1. Cs2KMoBr6 (Fm-3m): LDA+SOC largest spin moment on one atom 2.423 μB, largest orbital moment on one atom, in size 0.025 μB
2. V2CdBr6 (C2/m): HSE06+D3(BJ) largest spin moment on one atom 2.686 μB